Simulation summary

r2SCAN+rVV10 gives initially adsorbate-free monoclinic ZrO2(001) (restructured, HF uptake of 11.2 molecules nm⁻²) (1.07 nm² cell) (remark: a rebuilt layer, which a real surface needn't reach; from a provisional projection) a mean H-O ICOHP (added H bonded to 1 O) of -9.27 eV and a mean H-O bond order ICOBI (added H bonded to 1 O) of 0.76.